Calculated properties

With HSE06 hybrid DFT, we obtain for one added water molecule (whole or as two hydroxyls) in amorphous InGaZnO4 (cooled at 270 K/ps) (at a site beside a void where it rests at charge 0 as two hydroxyls, with O bonded to Zn at 2.12 Å, In at 2.20 Å, In at 2.26 Å, and O bonded to Zn at 1.92 Å, In at 2.10 Å) (remark: a learned potential made the glass; not checked against measurements, and a related check on crystals missed; one site in one model; includes a lasting rearrangement of the glass) an energy as two hydroxyls less that as the whole molecule of -0.97 eV.

Calculations on one added water molecule (whole or as two hydroxyls) in amorphous In-Ga-Zn oxide (In:Ga:Zn = 2:1:2) (at a site beside a void where it rests at charge 0 as two hydroxyls, with O bonded to In at 2.10 Å, In at 2.12 Å, and O bonded to Zn at 2.06 Å, Zn at 2.16 Å, In at 2.32 Å) with HSE06 (relaxed in HSE06) (remark: a learned potential made the glass; not checked against measurements, and a related check on crystals missed; one site in one model; includes a lasting rearrangement of the glass) yield an energy as two hydroxyls less that as the whole molecule of -0.71 eV.

Calculations on one added water molecule (whole or as two hydroxyls) in amorphous In-Ga-Zn oxide (In:Ga:Zn = 10:1:1) (at a site beside a void where it rests at charge 0 as two hydroxyls, with O bonded to In at 2.12 Å, In at 2.29 Å, In at 2.30 Å, and O bonded to In at 2.09 Å, In at 2.14 Å) with HSE06 hybrid DFT (remark: a learned potential made the glass; not checked against measurements, and a related check on crystals missed; one site in one model) yield an energy as two hydroxyls less that as the whole molecule of -0.30 eV.

With HSE06 hybrid DFT, we obtain for one added water molecule (whole or as two hydroxyls) in amorphous In-Ga oxide (In:Ga = 2:1) (at a site beside a void where it rests at charge 0 as two hydroxyls, with O bonded to In at 2.12 Å, In at 2.27 Å, In at 2.50 Å, and O bonded to Ga at 1.99 Å, In at 2.12 Å) (remark: a learned potential made the glass; not checked against measurements, and a related check on crystals missed; one site in one model) an energy as two hydroxyls less that as the whole molecule of -0.39 eV.

Calculations on one excess H2O in molecular or dissociated (2 OH) form in a-InGaZnO (In/Ga/Zn = 4/1/1) (at a site beside a void where it rests at charge 0 as two hydroxyls, with O bonded to Zn at 2.08 Å, In at 2.26 Å, In at 2.26 Å, and O bonded to In at 2.09 Å, In at 2.17 Å) with HSE06 hybrid DFT (remark: a learned potential made the glass; not checked against measurements, and a related check on crystals missed; one site in one model) yield an energy as two hydroxyls less that as the whole molecule of -0.44 eV.

Calculations on one H2O molecule incorporated in a-Ga2O3 (intact or as two OH groups) (at a site beside a void where it rests at charge 0 as two hydroxyls, with O bonded to Ga at 1.90 Å, Ga at 1.92 Å, and O bonded to Ga at 1.87 Å, Ga at 2.25 Å) with r2SCAN meta-GGA (remark: a learned potential made the glass; not checked against measurements, and a related check on crystals missed; one site in one model) yield an energy as two hydroxyls less that as the whole molecule of -0.26 eV.

With HSE06 hybrid DFT, we obtain for one excess H2O in molecular or dissociated (2 OH) form in a-InGaZnO (In/Ga/Zn = 1/2/1) (averaged over sites lining the voids) (remark: a learned potential made the glass; not checked against measurements, and a related check on crystals missed) an energy as two hydroxyls less that as the whole molecule of -0.53 eV.

With HSE06 hybrid DFT, we obtain for one excess H2O in molecular or dissociated (2 OH) form in a-InGaZnO (In/Ga/Zn = 2/1/1) (at a site beside a void where it rests at charge 0 as two hydroxyls, with O bonded to Ga at 1.99 Å, In at 2.17 Å, In at 2.49 Å, and O bonded to In at 2.04 Å, In at 2.15 Å) (remark: a learned potential made the glass; not checked against measurements, and a related check on crystals missed; one site in one model) an energy as two hydroxyls less that as the whole molecule of -0.60 eV.